Simulation summary

formula, system, method, remark, result
underdense amorphous InGaZnO4 of density 5.53 g/cm³, "In atom (bonded to 5 O at 2.06 to 2.32 Å), defect-free quenched configuration #5", r²SCAN with semicore states, "such values missed their lab check, which had only other elements; a learned potential made the glass", ¹¹⁵In quadrupole coupling C_Q (eQV_zz/h) 262 MHz
O-precovered Ru(10-15) (14.8 O per nm²) with adsorbed CCC, slab area 1.35 × 10⁻¹⁴ cm² per cell, optB88-vdW//rev-vdW-DF2, "the same calculation in rev-vdW-DF2 missed its lab check on clean surfaces; the layer rearranges into a higher form than its reference, and a lower one may exist; the search may have missed a lower arrangement of the layer", energy of formation from CH4(g) and H2(g) 7.42 eV; weakening of adsorption relative to the clean surface (positive if weaker) 3.41 eV